Simulation summary

InGa4N5 [I-4m2]
functional: LAK
atomic volume: 13 A^3/atom

NiCoSi [P3m1]
functional: PBE
DOS near EF (about ±0.2 eV): 0.746 states/eV per atom
spin polarization near the Fermi level: -10.01 %
highest spin magnetic moment among all atomic sites: 0.127 Bohr magnetons
unscreened plasma energy averaged over polarisation directions: 3.689 eV
intraband plasma frequency ωp (E ∥ ab): 4.130 eV
c-axis Drude plasma frequency: 2.589 eV

Co₂RuNb [P4/mmm]
functional: PBEsol
E_form: -0.2 eV atom⁻¹

copper difluoride, 2D slab
functional: LDA
highest spin magnetic moment among all atomic sites: 0.676 Bohr magnetons

Ge3Si5 [Cm], -1.5% biaxial strain in the (100) plane
functional: Tersoff (force field)
strain energy: 5.437 meV/atom
mean biaxial stress (tension positive): -2.655 GPa

PbSnSi [Cm]
functional: PBEsol
DOS near EF (about ±0.2 eV): 0.135 states/eV per atom

Fe3Al [Fm-3m]
functional: MS2
calculated energy band gap: 0.0 eV
measured: band gap = 0 eV (metallic, no gap)

monoclinic indium digermanate, ε_[001] = -1.5%, uniaxial
functional: PBEsol
strain energy: 1.305 meV/atom
stress along the uniaxial loading direction (positive for tension): -1.948 GPa